First-principles data

NbWSSe3 (space group #156) by r²SCAN+D3(BJ) => a 3.347 Å, unit-cell edge length c 12.75 Å, theoretical density 7.326 g/cm³, average nearest-neighbor distance 2.519 Å, min. Nb–1NN distance 2.458 Å, distance from niobium to the furthest atom in its first coordination sphere 2.588 Å
ZnBiI (space group #63), -1.6% uniaxial strain parallel to [001] by r²SCAN+D3(BJ) => strain energy E_s 1.183 meV/atom, axial stress under uniaxial loading (tensile positive) -0.671 GPa
Cs3RbTlBr5 (space group #1) by HSE12s => cell volume per atom 46 Å3/atom
Co3InN (space group #221) by HSE06 => magnetic moment per atom 0.6 μB/atom
BeHgGeSe4 (space group #82) by SevenNet-0 (machine-learned potential) => VRH shear modulus G 15.07 GPa, polycrystalline Young's modulus (Hill) 39.12 GPa, stiffness matrix element C11 44.90 GPa, stiffness matrix element C12 23.30 GPa, stiffness matrix element C13 26.89 GPa, stiffness matrix element C33 48.09 GPa
MgSc3Ru2 (space group #123) by revTPSS => N(E) within ~0.2 eV of E_F 0.606 states/eV per atom
antiperovskite Sc3AlC by r2SCAN => longitudinal acoustic velocity (polycrystalline average) 8.467 km/s, polycrystalline transverse sound velocity 5.350 km/s, Debye temperature from elastic wave velocities 664.5 K
Au3NbTe4 (space group P-43m) by r²SCAN50 => computed minimum direct band gap 3.662 eV
BeAg2SnTe2Se2 (space group #5) by r2SCAN => hole effective mass (harmonic mean over directions) 0.240 m_0, ω_max(Γ) of the simulation cell 459.7 cm⁻¹, excess enthalpy over a mechanical mixture of I-4 BeAg2SnSe4 and I-4 BeAg2SnTe4 12.69 meV/atom
ordered Cs0.75Rb0.25Cl (space group #65) by SCAN (remark: doubtful: it includes the strain energy of another functional's geometry) => E_f -2.2 eV atom⁻¹
Al4RhNi (space group I422) by PET-OMat-S (machine-learned potential) => B_0 91 GPa
HgZn4S5 (space group I-4) by PBEsol => static dielectric constant 11
MgSc2O4 (space group #63) by TASK (remark: doubtful) => hole effective mass (harmonic mean over directions) 1.159 m_0
Nb5Co (space group P2/m) by PBEsol => cell volume per atom 16 Å3/atom
CrB-type ZrSi, (010) in-plane biaxial strain of +1% by HSE06 (remark: without LO-TO splitting) => highest-frequency Γ mode without LO–TO splitting 387 cm⁻¹
BaCdSn (space group #63) by r2SCAN => N(E) within ~0.4 eV of E_F 0.276 states/eV per atom, ω_max(Γ) of the simulation cell 152.1 cm⁻¹
Ruddlesden–Popper antiperovskite Li7O2Br3 by PBEsol => static dielectric constant 12
Ga2AlPSb2 (space group #44) by r2SCAN => computed minimum direct band gap 0.577 eV
La2SnSi3Sb2 (space group #69) by PET-OMat-S (machine-learned potential) => cell volume per atom 24 Å3/atom
ZrTiMo2Si2 (space group #99) by WC (remark: doubtful: it includes the strain energy of another functional's geometry) => E_f -0.6 eV atom⁻¹
BaAl4 (space group I4/mmm) by PET-OMAD-S (machine-learned potential) => E_f -0.2 eV atom⁻¹; vs experiment: formation enthalpy -28 kcal/mol (298 K)
LaMn2AlGaC (space group #99) by r2SCAN (remark: doubtful) => stiffness matrix element C44 87.27 GPa, Poisson's ratio ν_H in the Hill approximation 0.218, longitudinal acoustic velocity (polycrystalline average) 5.841 km/s, polycrystalline transverse sound velocity 3.508 km/s, Debye temperature from elastic wave velocities 456.2 K
ScZrGa4 (space group F-43m) by r²SCAN-L => cell volume per atom 17 Å3/atom
ZnCdAl2As2O2 (space group #4) by PBEsol0 => B_0 87 GPa
Rh3Sn (space group #194) by r2SCAN => E_f -0.3 eV atom⁻¹
Cu2CdSiS4 (space group Pmn21), at 7.5 GPa by PBEsol => static dielectric constant 10
PtPd2Al (space group #123) by PBEsol => B_0 212 GPa
Ir3Au (space group #166) by AM05 => N(E) within ~0.2 eV of E_F 0.933 states/eV per atom, mean Fermi speed 5.143 10⁵ m/s
YTiC (space group #129), lattice fixed to that of YTiO by rSCAN => N(E) within ~0.2 eV of E_F 0.743 states/eV per atom
La4Sn3PbO4 (space group #107) by PBEsol => B_0 65 GPa
Ca2PdH4 (space group I4/mmm) by TASK => hole effective mass (harmonic mean over directions) 0.656 m_0
Ba2PdLi (space group R3m), on the lattice of Ba2NiLi by HSE06 => computed VBM–CBM gap 0.0 eV